Simulation summary

r²SCAN run on amorphous In-Ga-Zn oxide (In:Ga:Zn = 1:1:4), Zn atom (bonded to 4 O; 3.59 Å from the defect) at an O vacancy holding two H (charge 0; as two H on metals; the missing O was bonded to 4 Zn; nearest metals Zn at 1.9 Å, Zn at 2.0 Å, Zn at 2.1 Å, Zn at 2.1 Å and Zn at 3.7 Å) (remark: such values missed their lab check; a learned potential made the glass; includes a lasting rearrangement of the glass) finished: ⁶⁷Zn C_Q = 16.3 MHz, electric field gradient asymmetry parameter = 0.44
HSE06 on r2SCAN geometries run on InGaZnO4 with an amorphous structure, Zn atom (bonded to 4 O; 2.95 Å from the defect) at interstitial H (charge -1; as a hydroxyl; nearest metals Ga at 2.5 Å, In at 2.7 Å, In at 2.9 Å, In at 2.9 Å and Zn at 3.0 Å) (remark: such values missed their lab check; a learned potential made the glass; it may ionize in a larger cell; metals trap two of the electrons, and in HSE06 such forms are almost never as stable as charge +1; includes a lasting rearrangement of the glass; the sign means little, as η is near 1) finished: ⁶⁷Zn C_Q = -23.7 MHz